DFT results

## polar orthorhombic hafnium(IV) oxide (space group Pca21, orthorhombic), tantalum–nitrogen complex (Ta_Hf–N_O), most stable configuration of each charge state
hybrid DFT (HSE06) results
remark: not checked against measurements
(-1/0) thermodynamic transition level above the valence band edge: 5.07 eV
pressure coefficient of the (0/-1) transition level relative to the valence band maximum: 20 meV/GPa
pressure derivative of the (0/-1) level depth below the conduction-band minimum: -11 meV/GPa